| formula | space group | case | functional | remark | result |
|---|---|---|---|---|---|
| Rb2SrSe2O8 | R-3m | - | PBEsol | - | cell volume per atom 16.1 Å^3/atom |
| scandium cobalt hydride (ScCoH$_{3}$) | No. 63 | - | PBEsol+DMFT | - | calculated electronic band gap 0.00 eV |
| lanthanum platinum germanide (La$_{3}$Pt$_{4}$Ge$_{2}$) | No. 12 | - | PBEsol | - | DOS near E$_{F}$ (about ±0.2 eV) 0.668 states/eV per atom; arithmetic mean of the Voigt and Reuss shear moduli 25.51 GPa; VRH Young's modulus 70.77 GPa; ν$_{VRH}$ 0.387; speed of sound (longitudinal, polycrystalline) 3.511 km s⁻¹; shear sound speed (polycrystalline) 1.508 km s⁻¹ |
| Nb$_{5}$W$_{4}$ intermetallic | No. 139 | hafnium on the niobium site (Hf$_{Nb}$) (8-fold site), 1 of 15 replaced | PBEsol | - | ΔE$_{sub}$ 0.34 eV |
| nickel zinc oxide (Ni$_{4}$ZnO$_{5}$) | - | (001)-oriented slab, roughly 7 Å in thickness, a {110} face of the cubic parent, outermost nickel substituted with cobalt | HSE06 | doubtful | ionization potential (IP) 4.43 eV |
| YTiCu$_{5}$Pd intermetallic | No. 25 | - | PBEsol | - | DOS near E$_{F}$ (about ±0.4 eV) 0.593 states/eV per atom; excess enthalpy over a mechanical mixture of Pmm2 YTiPd$_{6}$ and Pmm2 YTiCu$_{6}$ -16.30 meV atom⁻¹ |
| YHf$_{5}$In$_{8}$ intermetallic | No. 65 | small pair separation | PBEsol | - | DOS near E$_{F}$ (about ±0.4 eV) 0.652 states/eV per atom |
| In8Te3Se4S | P3m1 | Br substituting for Se (site 3 of 4), 1 in 12 | r2SCAN+D3(BJ) | doubtful | ΔE$_{sub}$ 0.78 eV |
| Ga$_{2}$Te$_{4}$S | No. 12 | - | r2SCAN+D3(BJ) | - | compression modulus 22 GPa |
| Ta$_{10}$Nb intermetallic | - | (001)-oriented slab, roughly 7 Å in thickness, a {510} face of the cubic parent, outermost tantalum substituted with titanium | r2SCAN | - | work function φ 3.53 eV |
| scandium osmium germanide (ScOsGe) | No. 189 | silicon on the germanium site (Si$_{Ge}$) (next to 6 Os and 3 Sc), 1 of 9 replaced | LAK | - | DOS near E$_{F}$ (about ±0.4 eV) 0.218 states/eV per atom |
| germanium monoselenide (GeSe) | - | aluminum on the germanium site (Al$_{Ge}$) in a sheet, 6.25% Al-doped | r2SCAN | - | separation of the outermost nuclei along the surface normal 1.646 Å; mean dopant-site bond length (CN = 3) 2.434 Å; ΔA$_{atom}$/A$_{atom}$ 0.459 % |
| Zr$_{2}$MoFe$_{3}$ intermetallic | No. 166 | yttrium on the zirconium site (Y$_{Zr}$), 1 of 12 replaced | MACE-MPA-0 (machine-learned potential) | - | ΔE$_{sub}$ 0.75 eV |
| cesium cobalt sulfide (CsCo$_{2}$S$_{2}$) | No. 139 | (101) slab, film thickness 10.7 Å | PBEsol | - | net spin moment 0.14 μB/atom |
| alpha-molybdic oxide | - | vanadium on the molybdenum site, 12.5% V-doped | TASK | doubtful: the moment doesn't fit the electron count, so bands are partly filled on this k-mesh | cell spin magnetic moment 0.875 μ_B; largest atomic spin magnetic moment 0.395 μ_B |
| strontium aluminum molybdenum oxide (Sr$_{3}$Al$_{2}$MoO$_{9}$) | No. 164 | nitrogen on the oxygen site (N$_{O}$) (next to 1 Al and 1 Mo), 11.1% N-doped | PBEsol | doubtful: the moment doesn't fit the electron count, so bands are partly filled on this k-mesh | cell spin magnetic moment 0.545 μ_B; largest atomic spin magnetic moment 0.094 μ_B |